First-principles data

Calculations on the reaction CO2* → CO* + O* on Ru(0001) precovered with 5.9 CO per nm² (1.02 nm² cell) with r²SCAN+rVV10//rev-vdW-DF2 (remark: not checked against measurements) yield a ΔE$_{r}$ (each adsorbed species calculated separately) of -1.23 eV.

With rev-vdW-DF2//r²SCAN+rVV10, we obtain for the reaction Ru(CO)3(tmm·H)* + H2 → Ru(CO)2(tmm·H)(H2)* + CO on methylated amorphous SiO2 (a model of SiOCH), with 2.8 Si-CH3 and 1.4 OH per nm², carrying the product of O-H* + Ru(tmm)(CO)3 → O-Ru(CO)3(tmm·H)* (supercell area of 1.45 nm²) (remark: not checked against measurements; one patch of a glass that a learned potential made; the precursor's own reaction is doubtful; the slab may have a lower form) an energy change of reaction from isolated reactants to adsorbed products of 1.00 eV, a ΔE$_{rxn}$ (separated reactants → separated products) of 1.16 eV and a desorption energy of the gaseous by-product of 0.15 eV.

Calculations on the OH(a) → H(a) + O(a) dissociation step on the Co/Si-terminated CoSi(100) facet with r²SCAN+rVV10//rev-vdW-DF2 (remark: not checked against measurements; the energy of spin polarization is rev-vdW-DF2's; the slab's lower magnetic state isn't used) yield a ΔE$_{r}$ (each adsorbed species calculated separately) of 0.24 eV.

Calculations on the etch step *MoCl2 + *Cl → MoCl3(g) (the Mo is an adatom, and takes Cl from the terrace) on Mo(110) with 3.6 Cl/nm² on the terrace (cell area 1.12 nm²) with r²SCAN+rVV10 (remark: not checked against measurements; other bonds change too) yield a reaction energy with the products still adsorbed of 1.10 eV.